Simulation summary

Within PBEsol ΔSCF on r2SCAN+rVV10 geometries, a surface Ru atom (bonded to 2 H and 9 Ru; level with the adsorbate-free surface's top heavy atom; one of 3 alike) beside reacted 1,3-dimethylimidazol-2-ylidene (turned into C5H9N2 (with H from the slab, with no bond to the surface)) on ruthenium (0001) bearing a complete H adlayer in the fcc positions (adsorbate coverage of 0.99 per nm²) (remark: its lab check passed, but had no case like this; other products may be lower) is found to have a Ru 3d5/2 core-level binding energy relative to E_F (calibrated against one experimental peak) of 279.73 eV and a ΔBE(Ru 3d5/2) vs. the substrate peak of -0.26 eV.